{"formula": "Cs5ReO6", "sg": "C2/m", "xc": "DFT-r2SCAN", "r2SCAN gap without the coupling [eV]": 2.71}
{"formula": "AgMoO3F", "sg": "P21/m", "xc": "DFT-r2SCAN", "r2SCAN gap without the coupling [eV]": 2.12}
{"formula": "triclinic C22H18Cu4I4N4S2", "sg": "P-1", "xc": "DFT-r2SCAN", "r2SCAN gap without the coupling [eV]": 1.22}
{"formula": "stibioclaudetite (SbAsO3)", "xc": "DFT-r2SCAN", "r2SCAN gap without the coupling [eV]": 3.82}
{"formula": "monoclinic SrAg2SiSe2S2", "sg": "C2", "xc": "DFT-r2SCAN", "r2SCAN gap without the coupling [eV]": 0.89}
{"formula": "orthorhombic Rb2LiBaCl5", "sg": "Cmc21", "xc": "DFT-r2SCAN", "r2SCAN gap without the coupling [eV]": 5.80}
{"formula": "monoclinic C6H16Cl4N4Pt", "sg": "P21/c", "xc": "DFT-r2SCAN", "r2SCAN gap without the coupling [eV]": 2.06}
{"formula": "rhombohedral BaSrAsCl", "sg": "R3m", "xc": "DFT-r2SCAN", "r2SCAN gap without the coupling [eV]": 1.46}
{"formula": "trigonal Rb2Ga2As2O7", "sg": "P-3m1", "xc": "DFT-r2SCAN", "r2SCAN gap without the coupling [eV]": 4.66}
{"formula": "Cu4TiS4", "sg": "I-42m", "xc": "DFT-r2SCAN", "r2SCAN gap without the coupling [eV]": 1.59}
{"formula": "Ca6Sn2O", "sg": "Fm-3m", "xc": "DFT-r2SCAN", "r2SCAN gap without the coupling [eV]": 0.44}
{"formula": "orthorhombic Fr2Al2As2O7", "sg": "Imm2", "xc": "DFT-r2SCAN", "r2SCAN gap without the coupling [eV]": 4.00}